Computed values

Within r2SCAN, substitution of Si by Al at the coincidence interface formed by the Si-terminated (111) surface of CoSi2 and the (0001) surface of Ru (preferred site, one solute per 0.86 nm², interface cell of 7:13 surface cells, relative rotation 5.2°, strain applied to Ru 2% and 2%) (remark: an idealized interface, with no sites tried inside the Ru) is found to have a r_min(Al–Co) measured from the solute of 2.34 Å, a r_min(Al–Si) measured from the solute of 2.62 Å, a r_min(Al–Ru) measured from the solute of 2.73 Å, a Bader partial charge of the Al impurity atom of 2.19 e and a Voronoi volume of the Al solute of 13.4 Å^3.